Calculated properties

Compound & Symmetry & Functional & Result \\
\hline
Cs$_4$Rb$_2$Zn$_2$O$_5$ & Cm, No. 8 & r2SCAN shifted to the HSE06 gap & refractive index at long wavelengths 1.81; electronic permittivity 3.28; refractive index at 589 nm 1.87; birefringence at long wavelengths 0.066; birefringence at 589 nm 0.091; Abbe number 18 \\
Ba$_4$CaMo$_3$O$_{12}$ & Immm, No. 71 & r2SCAN+U shifted to the HSE06 gap & refractive index at long wavelengths 2.48; electronic permittivity 6.13; refractive index at 589 nm 2.20; birefringence at long wavelengths 0.047; birefringence at 589 nm 0.784; onset of direct absorption at 1 per μm 1.53 eV \\
BaAgB9O15 & R3c & r2SCAN shifted to the HSE06 gap & refractive index at long wavelengths 1.56; electronic permittivity 2.42; refractive index at 589 nm 1.57; birefringence at long wavelengths 0.002; birefringence at 589 nm 0.001; Abbe number 77 \\
Rb$_4$SrPu$_3$O$_{12}$ & Im$\bar{3}$m, No. 229 & r2SCAN shifted to the HSE06 gap & refractive index at long wavelengths 2.24; electronic permittivity 5.02; refractive index at 589 nm 2.85; onset of direct absorption at 1 per μm 2.20 eV; theoretical onset above band gap 0.21 eV; onset of direct absorption at 10 per μm 2.23 eV \\
C16H14F3N5O & P21 & r2SCAN+rVV10 shifted to the HSE06 gap & refractive index at long wavelengths 1.70; electronic permittivity 2.89; refractive index at 589 nm 1.73; birefringence at long wavelengths 0.215; birefringence at 589 nm 0.234; Abbe number 30 \\
CH$_6$ClN$_2$NaO$_2$ & Pmn2$_1$, No. 31 & r2SCAN+rVV10 shifted to the HSE06 gap & refractive index at long wavelengths 1.54; electronic permittivity 2.37; refractive index at 589 nm 1.55; birefringence at long wavelengths 0.082; birefringence at 589 nm 0.085; Abbe number 54 \\
GaPSe$_4$ & I$\bar{4}$, No. 82 & r2SCAN+rVV10 shifted to the HSE06 gap & refractive index at long wavelengths 2.61; electronic permittivity 6.80; refractive index at 589 nm 2.81; birefringence at long wavelengths 0.070; birefringence at 589 nm 0.056; onset of direct absorption at 1 per μm 2.99 eV \\
In$_2$SnSe$_3$ & P2$_1$/m, No. 11 & r2SCAN+rVV10 shifted to the HSE06 gap & refractive index at long wavelengths 3.64; electronic permittivity 13.2; refractive index at 589 nm 3.71; birefringence at long wavelengths 0.662; birefringence at 589 nm 0.878; onset of direct absorption at 1 per μm 0.92 eV \\
Ag$_2$UO$_2$(PO$_4$)$_2$ & C2/m, No. 12 & r2SCAN shifted to the HSE06 gap & refractive index at long wavelengths 2.06; electronic permittivity 4.24; refractive index at 589 nm 2.61; birefringence at long wavelengths 0.375; birefringence at 589 nm 0.992; onset of direct absorption at 1 per μm 2.30 eV \\
RbAuUTeSe$_2$ & Cmcm, No. 63 & r2SCAN+rVV10 shifted to the HSE06 gap & refractive index at long wavelengths 2.65; electronic permittivity 7.04; refractive index at 589 nm 2.85; birefringence at long wavelengths 0.412; birefringence at 589 nm 0.380; onset of direct absorption at 1 per μm 1.66 eV \\
ordered CaSe$_{0.5}$S$_{0.5}$ & R$\bar{3}$m, No. 166 & r2SCAN shifted to the HSE06 gap & refractive index at long wavelengths 2.18; electronic permittivity 4.76; refractive index at 589 nm 2.27; birefringence at long wavelengths 0.002; birefringence at 589 nm 0.001; Abbe number 18 \\
CdSeF6 & R-3 & r2SCAN shifted to the HSE06 gap & refractive index at long wavelengths 1.71; electronic permittivity 2.93; refractive index at 589 nm 1.75; birefringence at long wavelengths 0.016; birefringence at 589 nm 0.017; Abbe number 27 \\
Na2BaCeSe4 & P2/m & r2SCAN+rVV10 shifted to the HSE06 gap & refractive index at long wavelengths 2.44; electronic permittivity 5.97; refractive index at 589 nm 3.01; birefringence at long wavelengths 0.230; birefringence at 589 nm 0.708; onset of direct absorption at 1 per μm 1.79 eV \\
Cd2Ge7O16 & P-4b2 & r2SCAN shifted to the HSE06 gap & refractive index at long wavelengths 1.82; electronic permittivity 3.31; refractive index at 589 nm 1.85; birefringence at long wavelengths 0.001; birefringence at 589 nm 0.002; Abbe number 44 \\
RbAgCu$_2$I$_4$ & I222, No. 23 & r2SCAN+rVV10 shifted to the HSE06 gap & refractive index at long wavelengths 2.05; electronic permittivity 4.19; refractive index at 589 nm 2.13; birefringence at long wavelengths 0.120; birefringence at 589 nm 0.124; Abbe number 17 \\
CsLiCuBr$_4$ & P$\bar{1}$, No. 2 & r2SCAN+rVV10 shifted to the HSE06 gap & refractive index at long wavelengths 1.88; electronic permittivity 3.55; refractive index at 589 nm 2.23; birefringence at long wavelengths 0.079; birefringence at 589 nm 0.189; onset of direct absorption at 1 per μm 2.14 eV \\
AgTaWO$_6$ & P$\bar{3}$1c, No. 163 & r2SCAN shifted to the HSE06 gap & refractive index at long wavelengths 2.26; electronic permittivity 5.12; refractive index at 589 nm 2.38; birefringence at long wavelengths 0.094; birefringence at 589 nm 0.082; Abbe number 13 \\
Sr$_2$BiNbO$_6$ & P4mm, No. 99 & r2SCAN shifted to the HSE06 gap & refractive index at long wavelengths 2.11; electronic permittivity 4.46; refractive index at 589 nm 2.20; birefringence at long wavelengths 0.039; birefringence at 589 nm 0.059; Abbe number 17 \\
Tl$_2$Ag$_2$ZrS$_4$ & C2/m, No. 12 & r2SCAN shifted to the HSE06 gap & refractive index at long wavelengths 2.98; electronic permittivity 8.87; refractive index at 589 nm 3.47; birefringence at long wavelengths 0.187; birefringence at 589 nm 0.452; onset of direct absorption at 1 per μm 1.60 eV \\
Cs3NaNp2Se6 & C2/m & r2SCAN+rVV10 shifted to the HSE06 gap & refractive index at long wavelengths 2.25; electronic permittivity 5.07; refractive index at 589 nm 2.44; birefringence at long wavelengths 0.110; birefringence at 589 nm 0.208; onset of direct absorption at 1 per μm 2.41 eV \\
C12H20O2 & P21 & r2SCAN+rVV10 shifted to the HSE06 gap & refractive index at long wavelengths 1.64; electronic permittivity 2.69; refractive index at 589 nm 1.66; birefringence at long wavelengths 0.045; birefringence at 589 nm 0.052; Abbe number 45 \\
NaGe & C2/c & r2SCAN shifted to the HSE06 gap & refractive index at long wavelengths 3.28; electronic permittivity 10.8; refractive index at 589 nm 4.49; birefringence at long wavelengths 0.162; birefringence at 589 nm 0.929; onset of direct absorption at 1 per μm 1.42 eV \\
Cs$_2$NiVSe$_4$ & C2/c, No. 15 & r2SCAN+rVV10 shifted to the HSE06 gap & refractive index at long wavelengths 2.35; electronic permittivity 5.51; refractive index at 589 nm 2.53; birefringence at long wavelengths 0.395; birefringence at 589 nm 0.579; onset of direct absorption at 1 per μm 1.97 eV \\
Cm$_6$TeO$_{12}$ & R$\bar{3}$, No. 148 & r2SCAN shifted to the HSE06 gap & refractive index at long wavelengths 2.08; electronic permittivity 4.32; refractive index at 589 nm 2.13; birefringence at long wavelengths 0.004; birefringence at 589 nm 0.005; Abbe number 30 \\